When orthorhombic BiInO$_3$(010) on top of cubic InP(110) is calculated with r2SCAN+rVV10, the work of separation is 1.34 J/m², the shortest distance across is 2.14 Å and the interface dipole is -0.215 eV.
When orthorhombic Cr$_3$C(001) on top of cubic Cu(100), fit 4 is calculated with r2SCAN+rVV10, the work of separation is 4.12 J/m², the shortest distance across is 2.29 Å and the contact potential is -0.0680 eV.
When hexagonal Zr(0001) on top of cubic Sc$_3$InN(111) is calculated with r2SCAN+rVV10, the work of separation is 4.15 J/m², the shortest distance across is 2.27 Å and the contact potential is -0.0868 eV.
When orthorhombic LaRhO$_3$(100) on top of cubic AgCl(110) is calculated with r2SCAN+rVV10, the work of separation is 1.49 J/m², the shortest distance across is 2.08 Å and the interface dipole is 0.197 eV.
When I4/mcm CuAl2(101) on P63mc CdS(11-20), fit 3 is calculated with r2SCAN+rVV10 (remark: this method failed a lab check: work of separation), the work of separation is 1.06 J/m².
We ran r2SCAN+rVV10 on polar orthorhombic hafnia-structured HfO$_2$(210) with a NiAl(110) overlayer (remark: this method failed a lab check: a work of adhesion's change between two substrates) and found that its work of separation is 1.20 J/m², its work of adhesion (at most twice the metal's surface energy) is 1.20 J/m² and its contact angle is 114 degrees.
We ran r2SCAN+rVV10 on Pm-3m AuZn(110) on F-43m ZnS(110) (remark: this method failed a lab check: work of separation) and found that its work of separation is 0.791 J/m².
We ran r2SCAN+rVV10 on rhombohedral KNO$_3$(11$\bar{2}$0) on top of tetragonal CuGaSe$_2$(101) and found that its work of separation is 0.371 J/m², its shortest distance across is 2.07 Å and its interface dipole is -1.83 eV.
When cubic LaMg$_3$(110) on top of cubic TiN(100) is calculated with r2SCAN+rVV10, the work of separation is 1.61 J/m², the shortest distance across is 2.16 Å and the contact potential is 0.740 eV.
When hexagonal LaSeF(10$\bar{1}$0) on top of rhombohedral LiRhO$_2$(10$\bar{1}$4) is calculated with r2SCAN+rVV10, the work of separation is 0.643 J/m², the shortest distance across is 1.90 Å and the interface dipole is 0.0544 eV.
We ran r2SCAN+rVV10 on trigonal PtSe$_2$(0001) on top of TiSi$_2$(010) [Fddd] and found that its work of separation is 0.742 J/m², its shortest distance across is 2.48 Å and its contact potential is 0.573 eV.
We ran r2SCAN+rVV10 on cubic Dy$_2$O$_3$(110) on top of tetragonal AlInAs$_2$(112) [zincblende (110)] and found that its work of separation is 0.888 J/m², its shortest distance across is 1.77 Å and its interface dipole is -1.84 eV.
When ZnTiO$_3$(10$\bar{1}$4) with a Zn(0001) overlayer is calculated with r2SCAN+rVV10 (remark: this method failed a lab check: a work of adhesion's change between two substrates), the work of separation is 0.590 J/m², the work of adhesion (at most twice the metal's surface energy) is 0.587 J/m² and the contact angle is 89.0 degrees.
We ran r2SCAN+rVV10 on cubic Th(111) on top of orthorhombic MoO$_3$(100) (remark: this method failed a lab check: work of separation) and found that its work of separation is 4.72 J/m².
We ran r2SCAN+rVV10 on tetragonal SnO(001) on top of cubic CaF$_2$(110) and found that its work of separation is 0.303 J/m², its shortest distance across is 3.32 Å and its interface dipole is -0.0615 eV.
We ran r2SCAN+rVV10 on monoclinic SrBi$_2$O$_4$(100) on top of trigonal Tm$_2$O$_2$S(01$\bar{1}$1) and found that its work of separation is 0.417 J/m², its shortest distance across is 2.38 Å and its interface dipole is -1.06 eV.